Simulation summary

Formula	Space group	Case	Method	Shortest F-Ru distance [Å]	Displacement of F off the lattice site [Å]
Ru	#194	defect pair of aluminum and off-center fluorine, each replacing one ruthenium atom,, supercell of 96 sites, pair distance 3.46 Å, ideal sites 3.79 Å apart, 2 shared host neighbours, F with 3 neighbouring Ru	r2SCAN meta-GGA	2.15	0.71